rVV10 run on tetragonal PbSrO2 (space group P4mm) (remark: doubtful: the cell and its end members may not have kept one structure) finished: energy of mixing from PbO and SrO in the P4/nmm structure = -11.29 meV/atom